Calculated properties

According to DFT (LDA), a neutral Se vacancy in Sr3SeTe2 in P-6m2 (24-atom cell) has a total spin magnetic moment of the cell of 0.000 μB and a maximum site-projected spin moment of 0.000 μB.

At the DFT-r2SCAN level, a neutral Cu-on-In antisite defect (CuIn) in 2H-CuInO$_{2}$ in P6$_{3}$/mmc, hexagonal (32-atom cell) shows a total spin magnetic moment of the cell of 2 μB and a maximum site-projected spin moment of 0.827 μB.

According to DFT-PBEsol, a neutral In vacancy (site 3 of 4) in In4Al2As3Sb3 in P3m1 (36-atom cell) (remark: doubtful) has a total spin magnetic moment of the cell of 0.339 μB and a maximum site-projected spin moment of 0.051 μB.

According to DFT-PBEsol, a Fe substitutional on Al (FeAl) (site 3 of 6) in triclinic Mn$_{4}$Al$_{11}$ (1 in 22) has a total spin magnetic moment of the cell of 6.968 μB and a maximum site-projected spin moment of 2.179 μB.

According to DFT (LDA), a P substitutional on S (PS) in beta-NaS (1 in 16) has a total spin magnetic moment of the cell of 1 μB and a maximum site-projected spin moment of 0.206 μB.

According to DFT-r2SCAN, P substituting for S (site 1 of 3) in Cd5BeS3Se3 in P3m1 (1 in 12) (remark: doubtful: the moment doesn't fit the electron count, so bands are partly filled on this k-mesh) has a total spin magnetic moment of the cell of 0.556 μB and a maximum site-projected spin moment of 0.177 μB.

According to DFT (LDA), a Ge substitutional on P (GeP) (site 2 of 2) in Lu$_{4}$P$_{2}$S$_{3}$ in P$\bar{6}$m2, hexagonal (1 in 6) (remark: doubtful) has a total spin magnetic moment of the cell of 0.406 μB and a maximum site-projected spin moment of 0.074 μB.

According to DFT-PBE, a N substitutional on O (NO) in quartz-type GeO$_{2}$ (5.56% N) has a total spin magnetic moment of the cell of 1 μB and a maximum site-projected spin moment of 0.964 μB.

At the AM05 level, a neutral Sc vacancy (VSc) in spinel Sc$_{2}$MnSe$_{4}$ (28-atom cell) shows a total spin magnetic moment of the cell of 17 μB and a maximum site-projected spin moment of 4.222 μB.

At the PBE0 level, a Pb substitutional on Al (PbAl) (site 3 of 3) in ordered AlP$_{0.2}$As$_{0.8}$ in I$\bar{4}$m2, tetragonal (1 in 25) (remark: doubtful) shows a total spin magnetic moment of the cell of 1 μB.

According to rSCAN, a La substitutional on Ba (LaBa) in rhombohedral BaTiO$_{3}$ (25% La) (remark: doubtful) has a total spin magnetic moment of the cell of 0.250 μB and a maximum site-projected spin moment of 0.056 μB.

At the DFT-PBE level, a neutral Al-on-Sb antisite defect (AlSb) in ordered AlP$_{0.5}$Sb$_{0.5}$ in P$\bar{4}$m2, tetragonal (32-atom cell) (remark: doubtful: the moment doesn't fit the electron count, so bands are partly filled on this k-mesh) shows a total spin magnetic moment of the cell of 1.555 μB and a maximum site-projected spin moment of 0.105 μB.

According to r2SCAN+rVV10, Bi substituting for S (site 2 of 4) in WMoSe2S2 in P3m1 (1 in 12) (remark: doubtful: the moment doesn't fit the electron count, so bands are partly filled on this k-mesh) has a total spin magnetic moment of the cell of 0.874 μB and a maximum site-projected spin moment of 0.128 μB.

According to DFT-HSE06, Bi substituting for Te in a sheet of GaTe (1 in 18) (remark: doubtful) has a total spin magnetic moment of the cell of 1 μB.

According to LAK, Na substituting for Ca in Ca2SiCO6 in R32 (25% Na) has a total spin magnetic moment of the cell of 1 μB and a maximum site-projected spin moment of 0.192 μB.

At the DFT-r2SCAN level, Mn on a lattice site (MnCo) in α-Co in P6$_{3}$/mmc, hexagonal (1 in 36) (remark: doubtful) shows a total spin magnetic moment of the cell of 62.39 μB.

At the DFT-PBEsol level, a C substitutional on N (CN) (site 1 of 2) in orthorhombic MgSiN$_{2}$ in Pna2$_{1}$, orthorhombic (1 in 16) shows a total spin magnetic moment of the cell of 1 μB and a maximum site-projected spin moment of 0.302 μB.

According to DFT-PBEsol, Pb substituting for V in TiVO3 in R3c (12.5% Pb) (remark: not the ground state) has a total spin magnetic moment of the cell of 15 μB and a maximum site-projected spin moment of 1.925 μB.

According to DFT-r2SCAN, an O substitutional on N (ON) (next to 3 Si) in ordered Ge$_{1.5}$Si$_{1.5}$N$_{4}$ in P$\bar{6}$, hexagonal (1 in 16) (remark: doubtful) has a total spin magnetic moment of the cell of 0.499 μB and a maximum site-projected spin moment of 0.024 μB.

According to DFT-r2SCAN, an O substitutional on H (OH) (site 3 of 3) in ordered LiBa$_{0.5}$Sr$_{0.5}$H$_{3}$ in P4/mmm, tetragonal (8.33% O) (remark: doubtful: the moment doesn't fit the electron count, so bands are partly filled on this k-mesh) has a total spin magnetic moment of the cell of 0.728 μB and a maximum site-projected spin moment of 0.166 μB.

At the DFT (LDA) level, a H substitutional on O (HO) (next to 2 Ca and 2 Hf) in calcium hafnium oxide CaHf$_{2}$O$_{5}$ in Cmcm, orthorhombic (1 in 20) shows a total spin magnetic moment of the cell of 0.998 μB and a maximum site-projected spin moment of 0.136 μB.

According to SCAN, a neutral Mg vacancy (VMg) in magnesium oxide MgO (32-atom cell) has a total spin magnetic moment of the cell of 2 μB and a maximum site-projected spin moment of 0.173 μB.

According to DFT-PBE, a Ga substitutional on Si (GaSi) (site 1 of 2) in GeSi$_{2}$N$_{4}$ in P2$_{1}$/m, monoclinic (1 in 8) (remark: doubtful: the moment doesn't fit the electron count, so bands are partly filled on this k-mesh) has a total spin magnetic moment of the cell of 0.713 μB and a maximum site-projected spin moment of 0.243 μB.

According to vdW-DF-cx, Bi substituting for Pb in pre-perovskite PbTiO3 in I4/m (1 in 8) (remark: doubtful) has a total spin magnetic moment of the cell of 0.006 μB and a maximum site-projected spin moment of 0.001 μB.